formula & space group & theory & electron work function [eV] \\
\hline
LuPt(101) & Pnma, No. 62 & r2SCAN & 2.92 \\